According to r2SCAN+rVV10, the reaction Si-H* + Ti(OMe)4 → Si-Ti(OMe)3* + MeOH (ligand exchange on a hydrogen-ended surface) on (2×1) dimer reconstruction of silicon (100) bearing one chemisorbed hydrogen atom on each dimer atom (lateral cell size 1.18 nm²) (remark: not checked against measurements) has a reactant adsorption energy (negative if bound) of -0.55 eV, an E_rxn (non-interacting reactants to non-interacting products) of 0.65 eV, a reaction energy ΔE from non-interacting reactants to adsorbed products, desorption not included of -0.02 eV and a desorption energy E_des of the gaseous product of 0.67 eV.

At the RPBE//r2SCAN+rVV10 level, the reaction O-H* + PCl3 → O-PCl2* + HCl (first ligand exchange) on α-Al2O3(0001) bearing 15.3 bridging OH per nm² (hydroxylated) (lateral cell size 1.37 nm²) (remark: not checked against measurements) shows a reactant adsorption energy (negative if bound) of 0.21 eV, an E_rxn (non-interacting reactants to non-interacting products) of 0.25 eV, a ΔE_rxn (separated reactants → separated products, best site found) of 0.12 eV, a reaction energy ΔE from non-interacting reactants to adsorbed products, desorption not included of 0.16 eV and a desorption energy E_des of the gaseous product of 0.10 eV.

According to HSE06-D3(BJ)//r2SCAN+rVV10 with a CCSD(T) cluster correction, the etch step (*N)SiF3 + H2S(g) → *NH + SiF3(SH)(g) (H2S breaking the last Si-N back bond; once the site has reacted with 2 HF; the site also has a dative bond) on β-Si3N4(0001) with a mixed termination of 6.0 NH2 nm⁻² and 6.0 NH nm⁻² (1.50 nm² slab model) (remark: not checked against measurements; the reference surface relaxed to a lower form) has a reactant adsorption energy (negative if bound) of -0.35 eV.

At the r2SCAN+rVV10 level, the reaction AsH2C(CH3)3(g) + Cl* → AsHC(CH3)3* + HCl(g) (exchange with a surface group; the molecule's H atom bonds to the surface group's Cl atom, and the rest of the molecule stays on the surface) at a surface In atom at the trench's edge on otherwise clean InAs(001)-β2(2×4) (a neighbouring As bears H, 2.96 nm² cell) (remark: not checked against measurements) shows an adsorption energy before reaction (negative if bound) of -1.05 eV, a reaction energy with both reactants and products at infinite separation of 0.86 eV, a product-complex energy relative to the separated reactants (products adsorbed, not yet desorbed) of 0.25 eV and an E_des of the gaseous product of 0.60 eV.

At the HSE06-D3(BJ)//r2SCAN+rVV10 level, the reaction Si(SiH3)4(g) + H* → Si(SiH3)3* + SiH4(g) (exchange with a surface group; the two bonds swap partners) at a surface Ge atom on H-passivated Ge(110) (lateral cell area of 1.36 nm²) (remark: not checked against measurements) shows an adsorption energy before reaction (negative if bound) of -0.56 eV and a reaction energy with both reactants and products at infinite separation of -0.65 eV.

According to HSE06-D3(BJ)//r2SCAN+rVV10, the etch step (*N)(*O)2SiF + HCl(g) → (*O)2SiClF···*NH (HCl adding across the Si-N back bond) on amorphous Si2N2O surface with 1.7 NH2/nm², 3.4 OH/nm² and 3.4 NH/nm² (at the Si that starts bonded to F at 1.59, O at 1.62, O at 1.62 and N at 1.70 Å, 1.18 nm² cell) (remark: not checked against measurements; a proton is already shared or passed in the adsorbed state; one patch of a glass that a learned potential made; one site of one small amorphous model; the surface is metastable, as it has a lower form) has a reactant adsorption energy (negative if bound) of -0.72 eV.

According to rev-vdW-DF2//r2SCAN+rVV10, the ligand transfer F* + Hacac → acac* + HF, which hands acac to a top Sr atom (originally bonded to 7 F) on SrF2 surface with (111) orientation (A = 1.29 nm² per surface cell) (remark: not checked against measurements) has an adsorption energy before reaction (negative if bound) of -0.72 eV, an energy of the separated products relative to the separated reactants of 0.53 eV, a final-state energy before desorption, relative to the separated reactants of 0.12 eV and a desorption energy (E_des) of the gas-phase product of 0.41 eV.

According to RPBE//r2SCAN+rVV10, the reaction CCl4(g) → CCl3* + Cl* (dissociative adsorption; CCl3 goes to the P atom and Cl to the In atom) at two bonded surface atoms (bare In and bare P) on clean InP (111)A substrate with the (2×2) surface structure (lateral cell area of 1.80 nm²) (remark: not checked against measurements) has an adsorption energy before reaction (negative if bound) of 0.22 eV and a product energy referenced to the separated reactants of 0.01 eV.

According to ωB97M-V//r2SCAN+rVV10, the ligand transfer F* + TiCl4 → Cl* + TiFCl3, which hands Cl to a top In atom (originally bonded to 6 F; already with 2 Cl in place of as many F) on InF3 surface with (01-12) orientation (A = 1.17 nm² per surface cell) (remark: not checked against measurements) has an adsorption energy before reaction (negative if bound) of -1.91 eV.

According to HSE06-D3(BJ)//r2SCAN+rVV10, the etch step (*O)3Si(CH3) + HCl(g) → (*O)2SiCl(CH3) + *OH (HCl breaking the Si-O back bond) on α-cristobalite SiO2(101) with a surface Si-CH3 density of 4.9 nm⁻² (1.63 nm² slab model) (remark: not checked against measurements) has a reactant adsorption energy (negative if bound) of -0.33 eV, a relative energy of the product (separated reactants = 0) of 0.66 eV and a reaction energy ΔE at the best site identified (product minus isolated reactants) of 0.11 eV.

At the HSE06-D3(BJ)//r2SCAN+rVV10 level, the ligand transfer F* + Al(C2H5)3 → C2H5* + AlF(C2H5)2, which hands C2H5 to a top Al atom (originally bonded to 6 F) on α-AlF3(01-12) at its sixfold site (1.92 nm² cell) (remark: not checked against measurements) shows an adsorption energy before reaction (negative if bound) of -1.85 eV, a final-state energy before desorption, relative to the separated reactants of -1.26 eV and a ΔE_r between separated reactants and separated products, surface in its lowest-lying structure found of -0.10 eV.

At the rev-vdW-DF2//r2SCAN+rVV10 level, the reaction O-H* + TaCl5 → O-TaCl4* + HCl (first ligand exchange) on hydroxylated m-ZrO2(001) surface with 7.5 nm⁻² of bridging OH (lateral cell size 1.07 nm²) (remark: not checked against measurements) shows a reactant adsorption energy (negative if bound) of -1.96 eV, an E_rxn (non-interacting reactants to non-interacting products) of -0.70 eV, a ΔE_rxn (separated reactants → separated products, best site found) of -1.73 eV, a reaction energy ΔE from non-interacting reactants to adsorbed products, desorption not included of -1.02 eV and a desorption energy E_des of the gaseous product of 0.32 eV.

At the HSE06-D3(BJ)//r2SCAN+rVV10 level, the etch step ClF3(g) → ClF2 (near the surface, with no covalent bond to it) + F (on 3 Mo), where the ClF2 is held as an anion (ClF3 breaking its Cl-F bond) on monolayer MoS2 with one in 16 top-layer S atoms missing (1.40 nm² slab model) (remark: not checked against measurements) shows a reactant adsorption energy (negative if bound) of -0.32 eV and a relative energy of the product (separated reactants = 0) of -3.82 eV.

At the r2SCAN+rVV10 level, the etch step *ZnF2 + HCl(g) → *ZnF2-Cl + H (on 1 O), where Cl is shared with Zn (HCl splitting its H-Cl bond) on fluorinated wurtzite ZnO(10-10) slab with 11.9 F per nm² of surface (1.34 nm² slab model) (remark: not checked against measurements; the surface is metastable, as it has a lower form) shows a reactant adsorption energy (negative if bound) of -0.39 eV and a relative energy of the product (separated reactants = 0) of -1.11 eV.

At the rev-vdW-DF2//r2SCAN+rVV10 level, the reaction Ti(OiPr)4 → Ti(OiPr)3* + OiPr* (dissociative adsorption) on bare monoclinic HfO2(-111) (1.31 nm² cell) (remark: not checked against measurements) shows an adsorption energy before reaction (negative if bound) of -3.31 eV, a product energy referenced to the separated reactants of -3.22 eV and a ΔE_rxn from the separated reactants to the product, at the most favourable site found of -3.26 eV.

At the r2SCAN+rVV10 level, the reaction RuO4 → RuO3* + O* (dissociative adsorption) on adsorbate-free Ru(0001) (lateral cell area of 1.01 nm²) (remark: not checked against measurements) shows an adsorption energy before reaction (negative if bound) of -4.76 eV.